PdS3Si [C2/m] by r²SCAN -> B_0 16 GPa
β-aluminum fluoride by Boltzmann equation in r²SCAN -> ratio of coherence conductivity κ_c to total lattice thermal conductivity κ_L at 300 K (BTE with the r2SCAN functional) 8.51 %, κ_L anisotropy (max/min) at 300 K from the r²SCAN phonon BTE 1.54, lattice thermal conductivity along the least conductive direction at 300 K (BTE, r2SCAN) 8.71 W/(m K), average relative linewidth ⟨Γ/ω⟩ at 300 K from the r2SCAN phonon Boltzmann equation 1.18 %, avg. lattice thermal conductivity (LTC) at 300 K with the r2SCAN meta-GGA 10.73 W/(m K); vs observed: AlF3 (phase not stated): thermal conductivity = 0.31 W/(m K) (cross-plane, 0.194-0.544 um film on sapphire)
V3Zn2 [I4/mmm] by r²SCAN -> magnetization M 0.00 Bohr magnetons per atom
antiperovskite CLa3Pb by r²SCAN -> percentage of the positive CTE contribution offset by negative-Grüneisen modes at 300 K (r2SCAN) 1 %, mean linear thermal expansion coefficient at 300 K within the full quasi-harmonic approximation (r2SCAN) 7.6 ×10⁻⁶ K⁻¹
pyrite-type osmium diselenide, (100) slab by r²SCAN -> specific surface energy 1.24 J/m^2
La7Ni3 [P63mc] by GGA-PBEsol -> formation energy -0.20 eV per atom
Bi2OS2 [P4/nmm], temperature: 300, carriers: holes, doping: 19 by r²SCAN -> second-best-axis μ_p at 300 K computed with AMSET 195 cm²/(V s), relative contribution of polar optical phonons to hole scattering in the pure crystal at 300 K 93 %, hole POP scattering rate at 300 K (undoped crystal) 62.6 per ps, AMSET-calculated mobility at 300 K for a hole concentration of 10¹⁹ cm⁻³ 112 cm²/(V s), AMSET electrical conductivity at 300 K for a hole concentration of 10¹⁹ cm⁻³ 180 S/cm, AMSET best-axis power factor S²σ at optimal hole doping at 300 K 22.0 μW/(cm K²)
DyAlCO [R-3m] by r²SCAN+rVV10 -> density 6.95 g/cc, formation energy ΔE_cp relative to the most competing phases 49 meV atom⁻¹
Ag2WSe4 [I-42m] by HSE -> computed E_gap 1.69 eV
InMnO5Si [Pnnm] by r²SCAN+U -> B_0 105 GPa
copper magnesium tin sulfide (Cu2MgSnS4) [P-42m], temperature: 300, mass of: Cu, mass: 107.9 by Boltzmann equation in r²SCAN, with Cu's mass set to 107.9 -> average lattice thermal conductivity at 300 K (BTE, r2SCAN) with the atomic mass of one element changed 4.25 W/(m K), phonon thermal conductivity κ_ph in the highest-κ direction at 300 K, from the Boltzmann equation with r2SCAN and a modified mass for one element 4.50 W/(m K), smallest principal component of the lattice thermal conductivity tensor at 300 K from the Boltzmann transport equation with r²SCAN and a modified mass for one element 3.74 W/(m K), ratio of κ_ph along the most conductive direction to that along the least conductive at 300 K with one element assigned a different mass (Boltzmann transport, r²SCAN meta-GGA) 1.20, isotopically pure average lattice thermal conductivity at 300 K (r2SCAN, BTE, one element's mass changed) 4.30 W/(m K), average frequency-normalised phonon broadening at 300 K from Boltzmann transport in r2SCAN with a modified mass for one element 2.66 %
double perovskite CoMnO6Sm2 by Boltzmann equation in the hybrid HSE06 -> coherence (tunnelling) conductivity normalised to total κ_L at 300 K (HSE06 + BTE) 6.42 %, HSE06-BTE average phonon linewidth normalized by frequency at 300 K 2.04 %